First-principles data

crystal; space group; system; method; remark; isotropic hyperfine parameter a for ²⁷Al [MHz]; ²⁷Al dipolar hyperfine coupling b (A_∥ = a_iso + 2b) [MHz]
wurtzite AlN; P63mc; C on N's site next to Ge on Al's site, charge +1, spin 1/2, about Cs symmetry, nucleus: Al with 3 N at 1.86 to 1.88 Å and 1 C at 2.10 Å, 2.1 Å from the atom with the most spin; r2SCAN on HSE06 geometries; the isotropic part lacks core polarization; 14.2; 14.6